Within r2SCAN+rVV10, interstitial Zn in zinc-blende CdTe in F-43m is found to have a Bader charge of the Zn atom (defect charge +2) of 0.65 e and a Bader charge of the Zn atom (defect charge 0) of 0.02 e.